Calculated properties

Task: estimate the r2SCAN+rVV10 result for a metal-ferroelectric-metal stack of (111)-oriented Pca2_1 Hf0.5Zr0.5O2 and Ir(111) electrodes at zero bias (6 cation planes thick, ordered alloy, fcc Ir strained to fit the film, abrupt single-domain model, polarization counted from cubic fluorite, with 1/2 O removed and 1/2 N added for each outermost cation at its top interface, polarized away from the top interface, at the interface that the polarization points away from) (remark: not checked against measurements).
Answer: interfacial Hf–Ir contact density (Hf in the film, Ir in the electrode) 13.3 per nm², shortest contact distance between film Hf and electrode Ir atoms 2.84 angstrom, average Hf(film)–Ir(electrode) contact distance 3.28 angstrom, interfacial Zr–Ir contact density (Zr in the film, Ir in the electrode) 13.3 per nm², shortest contact distance between film Zr and electrode Ir atoms 2.97 angstrom and average Zr(film)–Ir(electrode) contact distance 3.33 angstrom